Relaxed structures from a DFT study of Ta on Hf's site next to Y on Hf's site in HfZrO4 (Pc); polar orthorhombic phase, Hf and Zr in alternate (001) planes

They can include metastable forms, forms that only their symmetry keeps from distorting, and reference structures, such as a clean host or a free molecule. Many lattices were held, and may come from another functional. Learned potentials proposed many of the starting structures, and made any amorphous part.

A supercell with the defect (22 Hf, 96 O, 1 Ta, 1 Y and 24 Zr atoms, charge +1, net moment 1 μB), relaxed in HSE06:
144
Lattice="-5.2731 -10.1022 5.0861 -5.25 5.0511 -10.1482 5.2808 -5.0511 -10.1641" pbc="T T T"
Zr -0.143 -1.213 -17.744
O -1.372 -4.883 -16.498
O -1.392 0.182 -16.465
O -0.711 -2.2 -15.944
Hf -2.449 -6.102 -15.173
Hf 0.216 -3.866 -15.232
Hf -2.442 -1.176 -15.218
O -1.171 -4.854 -13.968
O -3.808 -0.173 -13.961
O -1.187 0.191 -13.956
O -3.825 -5.202 -13.934
O -1.896 -7.209 -13.416
O -4.547 -2.852 -13.416
O 0.723 -2.864 -13.439
O -1.915 -2.162 -13.412
O -4.483 -7.907 -13.291
Zr -2.758 -8.894 -12.659
Zr -5.412 -6.237 -12.657
Zr -0.136 -6.238 -12.671
Zr 2.493 -3.869 -12.691
Zr -2.776 -3.835 -12.653
Zr -0.13 -1.179 -12.69
Zr -2.752 1.176 -12.704
O 3.825 -4.938 -11.463
O -4.033 -10.285 -11.418
O -1.387 -9.929 -11.418
O -4.033 -5.223 -11.387
O 1.22 -5.223 -11.408
O -1.401 -4.863 -11.409
O -4.018 -0.118 -11.404
O -1.386 0.215 -11.402
O -0.708 -7.247 -10.87
O 1.938 -2.852 -10.883
O -3.351 -2.83 -10.869
O -5.969 -2.187 -10.878
O -0.708 -2.185 -10.879
O -3.316 -7.929 -10.806
O -5.975 -7.242 -10.847
O -3.282 2.27 -10.786
Hf -2.446 -11.272 -10.152
Hf -5.073 -8.933 -10.152
Hf 0.194 -8.927 -10.152
Hf -2.439 -6.221 -10.138
Hf 2.816 -6.232 -10.146
Hf -5.077 -3.865 -10.141
Hf 0.196 -3.865 -10.15
Hf -2.423 -1.162 -10.147
Hf -5.086 1.192 -10.13
O -3.831 -10.286 -8.892
O -1.202 -9.916 -8.904
O -3.825 -5.227 -8.876
O 1.429 -5.238 -8.893
O -6.445 -4.872 -8.863
O -1.192 -4.86 -8.889
O -3.821 -0.184 -8.886
O -6.448 0.178 -8.901
O -1.187 0.178 -8.887
O 4.033 -4.95 -8.841
O -1.91 -12.291 -8.381
O 3.344 -7.278 -8.364
O 0.723 -2.869 -8.353
O -7.147 -2.19 -8.385
O -1.921 -2.179 -8.356
O -4.574 -7.933 -8.326
O 0.703 -7.924 -8.349
O -7.185 -7.22 -8.322
O -1.929 -7.209 -8.327
O -4.55 -2.865 -8.348
O -4.57 2.148 -8.316
Zr -8.008 -3.887 -7.66
Zr -5.401 -1.158 -7.67
Zr -0.162 -11.275 -7.616
Zr -2.784 -8.911 -7.619
Zr 2.47 -8.919 -7.608
Zr -5.397 -6.252 -7.607
Zr -0.15 -6.227 -7.613
Zr -2.779 -3.861 -7.611
Zr 2.492 -3.884 -7.621
Zr -0.144 -1.189 -7.612
Zr -2.778 1.188 -7.612
O -4.031 -10.28 -6.332
O 1.228 -10.274 -6.318
O -1.409 -9.848 -6.341
O -9.154 -5.332 -6.347
O -4.029 -5.247 -6.328
O 1.224 -5.23 -6.333
O -6.673 -4.916 -6.293
O -1.412 -4.852 -6.328
O -4.059 -0.206 -6.328
O -1.418 0.178 -6.337
O -0.716 -12.179 -5.855
O -8.354 -2.79 -5.85
O -3.374 -7.891 -5.796
O 1.916 -7.91 -5.792
O -0.709 -7.223 -5.784
O 1.912 -2.852 -5.801
O -3.422 -2.831 -5.8
O -6.077 -2.277 -5.802
O -0.738 -2.208 -5.805
O -3.352 2.196 -5.813
O -6.011 -7.203 -5.729
Y 0.165 -13.976 -5.058
Hf -2.43 -11.261 -5.085
Hf -5.071 -8.929 -5.057
Hf 0.167 -8.909 -5.065
Ta -7.708 -6.213 -5.082
Hf -2.429 -6.24 -5.07
Hf 0.183 -3.873 -5.07
Hf -2.447 -1.174 -5.068
Hf -5.037 -3.958 -5.031
O -3.829 -10.274 -3.811
O -1.202 -9.92 -3.803
O -8.983 -5.311 -3.807
O -3.822 -5.237 -3.807
O -6.461 -4.916 -3.824
O -1.189 -4.873 -3.809
O -3.825 -0.181 -3.806
O -1.191 0.173 -3.822
O -1.893 -12.313 -3.302
O -4.567 -7.927 -3.257
O -7.214 -7.232 -3.341
O -1.928 -7.229 -3.266
O -4.564 -2.88 -3.279
O 0.72 -2.873 -3.251
O -1.913 -2.195 -3.289
Zr -2.788 -8.919 -2.524
Zr -5.419 -6.253 -2.514
Zr -0.151 -6.223 -2.526
Zr -2.777 -3.861 -2.524
Zr -0.151 -1.183 -2.533
O -4.057 -10.283 -1.256
O -4.048 -5.238 -1.257
O -1.413 -4.862 -1.256
O -1.423 -9.92 -1.239
O -3.365 -7.907 -0.706
O -6.006 -7.266 -0.742
O -3.357 -2.856 -0.728
O -0.7 -2.197 -0.718
Hf -2.462 -11.293 0.009
Hf -5.095 -8.932 0.013
Hf -2.459 -6.227 -0.006
O -3.842 -10.282 1.249
O -3.831 -5.232 1.268
O -4.547 -7.94 1.852
